Computed values

At the r2SCAN level, interstitial F in Ru [P63/mmc] (under 1 bar of F2, if no compound forms) (remark: not checked against measurements) shows a log₁₀ solubility of F (F/host atomic ratio) at 100 °C of -47.2, a log₁₀ solubility of F (F/host atomic ratio) at 400 °C of -28.2 and a log₁₀ solubility of F (F/host atomic ratio) at 800 °C of -19.3.
At the PBEsol on rescaled r2SCAN geometries level, a F_i center in cobalt aluminide [Pm-3m] (p(HF) = p(H2) = 1 bar, assuming no compound formation) (remark: not checked against measurements; run without spin, though r2SCAN would give the crystal moments) shows a log₁₀ solubility of F (F/host atomic ratio) at 100 °C of -58.6, a log₁₀ solubility of F (F/host atomic ratio) at 400 °C of -34.3 and a log₁₀ solubility of F (F/host atomic ratio) at 800 °C of -22.9.
At the r2SCAN level, a F_i center in zirconium mononitride [Fm-3m] (in equilibrium with F2 at 1 bar, compound phases excluded) (remark: not checked against measurements) shows a log₁₀ solubility of F (F/host atomic ratio) at 100 °C of -2.0, a log₁₀ solubility of F (F/host atomic ratio) at 400 °C of -3.3 and a log₁₀ solubility of F (F/host atomic ratio) at 800 °C of -3.8.